DFT results

Q: What does rev-vdW-DF2 give for an ordered monolayer of the phosphonic acid C10H6F17O3P (R-PO(OH)2 → RPO3H* + H*, R = 1H,1H,2H,2H-perfluorodecyl, H* on a surface anion) on clean ($\bar{1}$11) surface of monoclinic HfO$_{2}$ (remark: this kind of calculation missed its lab check; at one density or more, protons moved, so the layer isn't quite the equation's product)?
A: The packing density with the lowest energy per molecule (out of 2.29 and 3.44) is 2.29 molecules/nm².

Task: estimate the BEEF-vdW on rev-vdW-DF2 geometries result for an ordered monolayer of the phosphonic acid C10H6F17O3P (R-PO(OH)2 → RPO3* + H2, R = 1H,1H,2H,2H-perfluorodecyl) on unmodified ruthenium (0001) (remark: this kind of calculation missed its lab check).
Answer: packing density with the lowest energy per molecule (out of 2.27, 2.65 and 3.17) 3.17 molecules/nm²